cyclo[CH(SiI₂)CHCHCHCH]* ⟶ cyclo[CH(SiI)CHCHCHCH]* + I* on NbSi₂(101̄2) with Si termination was studied in rev-vdW-DF2, where its I-Si distance in the transition state (breaking bond) equals 3.84 Å, its magnitude of the transition state's imaginary frequency (rigid slab) equals 15 cm-1, its net Bader charge on the adsorbate in the transition state equals -1.87 e and its zero-point correction to the forward barrier equals 0.00 eV.

Within rev-vdW-DF2, the surface reaction cyclo[CH(SiI₃)CHCHCHCH]* → cyclo[CH(SiI₂)CHCHCHCH]* + I* on a CsCl-type RuSi(110) surface terminated by both Ru and Si is found to have a I-Si distance in the transition state (breaking bond) of 2.73 Å, a magnitude of the transition state's imaginary frequency (rigid slab) of 16 cm-1, a net Bader charge on the adsorbate in the transition state of -0.44 e and a zero-point correction to the forward barrier of -0.03 eV.

the reaction cyclo[CH(SiI)CHCHCHCH]* → cyclo[CH(Si)CHCHCHCH]* + I* on Si-terminated tetragonal MoSi2(112) was studied in rev-vdW-DF2 (remark: close to its periodic image, so may depend on the cell's size; the saddle is mainly another motion than the bond's breaking), where its I-Si distance in the transition state (breaking bond) equals 3.56 Å, its magnitude of the transition state's imaginary frequency (rigid slab) equals 89 cm-1, its net Bader charge on the adsorbate in the transition state equals -0.84 e and its zero-point correction to the forward barrier equals -0.04 eV.

Within rev-vdW-DF2, SiI₃* dissociation to SiI₂* and I* on the Co/Si-terminated CoSi(100) surface at a preadsorbed O coverage of 7.7 nm⁻² (periodic surface cell of 1.17 square nanometres) (remark: the layer has a lower arrangement that the search missed; the saddle has no imaginary mode on a rigid slab; the surface itself rearranges; the layer rearranges into a lower form than its reference) is found to have a I-Si distance in the transition state (breaking bond) of 4.44 Å and a net Bader charge on the adsorbate in the transition state of 0.07 e.

Within rev-vdW-DF2, cyclo[CH(SiI)CHCHCHCH]* ⟶ cyclo[CH(Si)CHCHCHCH]* + I* on CoSi₂(111) with Si termination is found to have a I-Si distance in the transition state (breaking bond) of 3.34 Å, a magnitude of the transition state's imaginary frequency (rigid slab) of 8 cm-1, a net Bader charge on the adsorbate in the transition state of -0.03 e and a zero-point correction to the forward barrier of -0.03 eV.

Within rev-vdW-DF2, the surface reaction cyclo[CH(SiI₃)CHCHCHCH](ads) → cyclo[CH(SiI₂)CHCHCHCH](ads) + I(ads) on PtSi(011) (Si termination, b < a < c setting) is found to have a I-Si distance in the transition state (breaking bond) of 2.96 Å, a magnitude of the transition state's imaginary frequency (rigid slab) of 41 cm-1, a net Bader charge on the adsorbate in the transition state of -1.34 e and a zero-point correction to the forward barrier of -0.04 eV.

Within rev-vdW-DF2, SiI₂* ⟶ SiI* + I* at the Ni-terminated (100) facet of δ-phase Ni₂Si (lattice constants b < a < c) (remark: the saddle has no imaginary mode on a rigid slab) is found to have a I-Si distance in the transition state (breaking bond) of 3.65 Å, a net Bader charge on the adsorbate in the transition state of -0.04 e and a zero-point correction to the forward barrier of 0.00 eV.